First-principles data

## Pb2CdSn3Se6 [C2/m], constrained to the Pb2CdSn3S6 lattice
PBEsol results
lowest optical phonon frequency at Γ (imaginary shown as negative): 33.15 cm-1

## MnIrCoGe [F-43m], at 12 GPa
PET-OMat-S (machine-learned potential) results
lowest optical phonon frequency at Γ (imaginary shown as negative): 180.2 cm-1

## MgGeN2 [R3m]
r2SCAN results
lowest optical phonon frequency at Γ (imaginary shown as negative): 162.0 cm-1
direction-averaged lattice contribution to the thermal conductivity at 300 K: 54.98 W/m-K
phonon thermal conductivity κ_ph in the plane normal to c at 300 K: 62.09 W/m-K
phonon thermal conductivity along the c-axis at 300 K: 40.76 W/m-K
mean κ_lat of the monoisotopic crystal at T = 300 K: 62.55 W/m-K

## PbSnO3 [R3m]
PBEsol results
lowest optical phonon frequency at Γ (imaginary shown as negative): 63.39 cm-1
average high-frequency dielectric constant: 5.827
directionally averaged long-wavelength refractive index: 2.414
birefringence Δn (n_e − n_o): -0.034